DFT results

compound & system & theory & remark & result \\
\hline
t-Hf0.5Zr0.5O2 (110) slab in vacuum (P42/nmc, 6 cation layers) & cations ordered in alternating Hf and Zr planes, 2 NH3 added to each face of the 26 Å² surface cell, Miller indices for a 3.6 × 3.6 × 5.2 Å cell & r2SCAN+rVV10 & not checked against measurements; it may have no barrier to the lower form; only metastable & interlayer spacing between cation layers 1 and 2 (numbered from the surface, averaged over both faces) 2.492 Å; interlayer spacing between cation layers 2 and 3 (numbered from the surface, averaged over both faces) 2.545 Å; interlayer spacing between cation layers 3 and 4 (numbered from the surface, averaged over both faces) 2.532 Å \\
t-HfO2 (101) slab in vacuum (P42/nmc, 5 cation layers) & 5 adsorbed H2O per face per 45 Å² surface unit cell, indices based on a 3.6 × 3.6 × 5.2 Å unit cell & r2SCAN+rVV10 & not checked against measurements; it may have no barrier to the lower form; only metastable & interlayer spacing between cation layers 1 and 2 (numbered from the surface, averaged over both faces) 2.960 Å; interlayer spacing between cation layers 2 and 3 (numbered from the surface, averaged over both faces) 2.939 Å \\